First-principles data

Mo substituting for Si at the asymmetric 60° grain boundary (-9 3 4)/(-5 -1 20) in C11b MoSi2, lowest arrangement found, 3.32 antisite atoms per nm² / PBEsol (remark: not checked against measurements) / per-antisite average segregation energy relative to a bulk MoSi2 substitutional site (negative values favour segregation): -3.43 eV
molybdenum on Si sites in the tetragonal MoSi2(110) / N-terminated TiN(111) coincidence interface, substituting on the most open Si site, one antisite atom per 0.71 nm², matched at 4:9 surface cells, rotated by 0.1°, TiN strained by 0.9% and 0.6% / r²SCAN (remark: not checked against measurements; an idealized interface, with no sites tried inside the TiN; the antisite atom relaxes over 1 Å off that site) / E_seg relative to a substitutional site in bulk MoSi2 (negative if bound): -2.84 eV
Cl substituting for Mo at the coincidence interface of tetragonal MoSi2(110) with β-Si3N4(0001), one solute atom per 0.53 nm², matched at 3:1 surface cells, rotated by 29.9°, Si3N4 strained by 3.1% and 2.8% / PBEsol (remark: not checked against measurements; an idealized interface, with no sites tried inside the Si3N4) / segregation energy at the most stable site, relative to a substitutional site in bulk MoSi2 (negative = favorable segregation): -5.11 eV
Cl substituting for Si at the tetragonal MoSi2(110)/Ta-terminated WC-type TaN(0001) coincidence interface, substituting on the most open Si site, one solute atom per 0.71 nm², matched at 4:9 surface cells, rotated by 0.1°, TaN strained by 2.8% and 2.5% / r²SCAN (remark: not checked against measurements; an idealized interface, with no sites tried inside the TaN) / E_seg relative to a substitutional site in bulk MoSi2 (negative if bound): -0.64 eV